r2SCAN run on Co4I3Br9 (space group R32) finished: computed band gap = 1.2 eV
HSE06 run on K2O (dipotassium oxide) (space group Pnma) finished: computed band gap = 3.7 eV
HSE06 run on BiSnO2Br (space group P4/mmm) finished: computed band gap = 0.5 eV
HSE06 run on GaTi2TaO8 (space group Pmmm) finished: computed band gap = 2.9 eV
r2SCAN run on L12 NbRh3, NM calculation finished: computed band gap = 0.0 eV
HSE06 run on VHTe2 (space group P63/mmc) finished: computed band gap = 1.3 eV
r2SCAN run on TlMnO4 (space group Pnma) finished: computed band gap = 1.5 eV
r2SCAN+rVV10 run on Cs6NaSbPo (space group P-6) finished: computed band gap = 0.5 eV
r2SCAN run on KLi2AlF6 (space group P63/m) finished: computed band gap = 8.1 eV
HSE06 run on BaPdS2 (space group Cmcm) finished: computed band gap = 1.1 eV
HSE06 run on Pb2HgCl6 (space group Pmc21) finished: computed band gap = 3.4 eV
r2SCAN run on V2TcSi (space group P42/mmc) finished: computed band gap = 0.0 eV
HSE06 run on LaCrSe3 (space group Pnma) finished: computed band gap = 0.6 eV
PBE run on ScZrPt (space group Fddd), NM calculation finished: computed band gap = 0.0 eV
r2SCAN run on Li2Ba (space group I4/mcm) finished: computed band gap = 0.0 eV
evGW0 run on Cs2H17 (space group P3) finished: computed band gap = 5.9 eV